According to DFT-r2SCAN, Li5Cr3O8 in F222 has a magnetic moment per atom of 0.44 μB/atom.